Computed values

crystal, symmetry, case, method, result
monoclinic Na3AlF6, -, "neutral vacancy on the F sublattice (V_F) (site 3 of 3), 40-site supercell", DD-r2SCANH, computed widest band gap in the vicinity of the Fermi level 7.973 eV; computed energy gap between occupied and unoccupied states 4.794 eV; total spin moment per cell 1 Bohr magnetons; maximum site-projected spin moment 0.056 Bohr magnetons
orthorhombic AlGa2N3 (aluminum gallium nitride), #36, "(100) surface, 4.7 Å thick layer", HSE06@PBE, ionization potential 6.36 eV